DFT results

| crystal | space group | case | theory | surface energy σ [J/m²] |
|---|---|---|---|---|
| Cu$_2$SiSe$_3$ | Cc, monoclinic | (010) slab, 5.8 Å thick | PET-OMat-S (machine-learned potential) | 0.24 |